Computed values

In₅GaP₃As₃ (Cm, No. 8) | DFT (PBE) | excess enthalpy over a mechanical mixture of Cm In₂PAs and Cm Ga₂PAs: 10.13 meV atom⁻¹